First-principles data

At the HSE06 (relaxed in HSE06) level, the O-site N dopant in low-density a-InGaZnO4 (5.24 g/cc) (at the oxygen site bound to gallium at 1.86 and 1.90 Å and to zinc at 2.03 and 2.27 Å prior to defect formation) (remark: a learned potential made the glass; not checked against measurements, and a related check on crystals missed; one site in one model) shows a reaction energy of filling the O vacancy (negative if favourable) (from ½N2, charge 0 when empty and -1 when filled, Fermi level at the conduction band minimum) of -0.84 eV and a reaction energy of filling the O vacancy (negative if favourable) (from ½N2, charge +2 when empty and -1 when filled, Fermi level at the conduction band minimum) of -0.53 eV.